As measured, unstrained CdAs2 (I4122) has an electron mass of 0.2 m_e. When CdAs₂ in I4₁22 (ε_biax = -1.6% in the (100) plane) is calculated with HLE17, the electron effective mass m* is 0.12 m0.

We ran rev-vdW-DF2 on 1T-HfSe₂ (+3% strain along [0001], no Poisson relaxation) and found that its electron effective mass m* is 0.42 m0.

When Si₂PN₃ in P2₁ is calculated with r2SCAN meta-GGA, the electron effective mass m* is 0.54 m0.

We ran DFT-LDA on CsCaSbCl₆ in P312 and found that its electron effective mass m* is 0.98 m0.